Calculated properties

CCSD(T)//PBE0-D3(BJ) run on gas-phase reaction Ga(CH2Ph)Cl2 → GaCl2 + CH2Ph (remark: not checked against measurements) finished: bond dissociation enthalpy (BDE) at 298 K = 267.1 kJ/mol
ωB97M-V//PBE0-D3(BJ) run on the gas-phase reaction PdCl → Pd + Cl (remark: not checked against measurements) finished: bond dissociation enthalpy (BDE) at 298 K = 273.1 kJ/mol, reaction Gibbs energy, Δ_rG, at T = 298 K and p = 1 bar = 249 kJ/mol, reaction Gibbs energy, Δ_rG, at T = 500 K and p = 1 bar = 232 kJ/mol, reaction Gibbs energy, Δ_rG, at T = 700 K and p = 1 bar = 215 kJ/mol
ωB97M-V//PBE0-D3(BJ) run on gas-phase reaction Ir(C5Me5)(cod) → Ir(C5Me5) + cod, cod: 1,5-cyclooctadiene (remark: not checked against measurements) finished: bond dissociation enthalpy (BDE) at 298 K = 492.4 kJ/mol, reaction Gibbs energy, Δ_rG, at T = 298 K and p = 1 bar = 421 kJ/mol, reaction Gibbs energy, Δ_rG, at T = 500 K and p = 1 bar = 372 kJ/mol, reaction Gibbs energy, Δ_rG, at T = 700 K and p = 1 bar = 324 kJ/mol
ωB97M(2)//PBE0-D3(BJ) run on the gas-phase reaction Al(NEt2)3 → Al(NEt2)2 + NEt2 (remark: not checked against measurements) finished: bond dissociation enthalpy (BDE) at 298 K = 387.1 kJ/mol
r2SCAN-D4//PBE0-D3(BJ) run on gas-phase reaction HfF2 → HfF + F (remark: not checked against measurements; spin-orbit coupling is treated only roughly; the program warned about an electronic state) finished: bond dissociation enthalpy (BDE) at 298 K = 665.7 kJ/mol
ωB97M(2)//PBE0-D3(BJ) run on gas-phase reaction SiCpH3 → SiH3 + Cp (remark: not checked against measurements) finished: bond dissociation enthalpy (BDE) at 298 K = 304.5 kJ/mol
ωB97M-V//PBE0-D3(BJ) run on gas-phase reaction GaCl2(SH) → GaCl2 + SH (remark: not checked against measurements) finished: bond dissociation enthalpy (BDE) at 298 K = 333.6 kJ/mol, reaction Gibbs energy, Δ_rG, at T = 298 K and p = 1 bar = 289 kJ/mol, reaction Gibbs energy, Δ_rG, at T = 500 K and p = 1 bar = 259 kJ/mol, reaction Gibbs energy, Δ_rG, at T = 700 K and p = 1 bar = 228 kJ/mol
r2SCAN-D4//PBE0-D3(BJ) run on gas-phase reaction ScCl2(NH2) → ScCl2 + NH2 (remark: not checked against measurements) finished: bond dissociation enthalpy (BDE) at 298 K = 414.0 kJ/mol